Na2Ta4O11 in R-3c, #167 by r2SCANh → static dielectric constant 51.5
ordered PtSe0.25S0.75 in P-4m2, #115 by DFT (r2SCAN) → static dielectric constant 14.3
BaSr2O3 in P-3m1 by PBE0 → static dielectric constant 24.9
Sr3Fe2O5 in Immm, #71 by r2SCAN, with HSE06's ε∞ → static dielectric constant 14.8
Ca4MnTe5 in I-4, #82 by r2SCAN+rVV10, with HSE06's ε∞ → static dielectric constant 6.4
SrSnGeO5 in P-1, #2 by DFT (r2SCAN) → static dielectric constant 11.0
fresnoite-type Ba2VSi2O8 by r2SCAN+U, with HSE06's ε∞ → static dielectric constant 10.6
calcite (CaCO3) by DFT (r2SCAN) → static dielectric constant 8.4 [expt.: static permittivity 8 (calcite, typical rounded value, at MHz to GHz)]